DFT results

Hf3Zr4TiN8 [R-3m], Cl_N (next to 3 Hf and 3 Zr), 1 in 16 by DFT-PBEsol -> density of states within about 0.4 eV of the Fermi energy 0.350 states/eV per atom
VMoRu [P4/nmm], Fe_V, 1 in 8 by DFT-r2SCAN -> density of states within about 0.4 eV of the Fermi energy 0.720 states/eV per atom, spin polarization ratio near the Fermi energy 6.33 %, net spin magnetization integrated over the cell 3.745 Bohr magnetons, largest on-site spin moment 3.024 Bohr magnetons